DFT results

optB88-vdW//r²SCAN+rVV10 gives an inhibitor layer of butylsilane (bound by SiH3(nBu) → SiC4H11* + ½ H2) on bare copper(111) (cell footprint 1.48 nm²) (remark: r2SCAN+rVV10 missed its lab check on layers' densities and losses) a reaction energy per molecule for raising the grafting density from 0 to 0.7 nm⁻² of -0.72 eV, a reaction energy per molecule for raising the grafting density from 0.7 to 1.3 nm⁻² of -0.79 eV, a reaction energy per molecule for raising the grafting density from 1.3 to 2 nm⁻² of -1.07 eV, a reaction energy per molecule for raising the grafting density from 2 to 2.7 nm⁻² of -0.85 eV, a reaction energy per molecule for raising the grafting density from 2.7 to 3.4 nm⁻² of -0.81 eV and a reaction energy per molecule for raising the grafting density from 3.4 to 4 nm⁻² of -1.09 eV.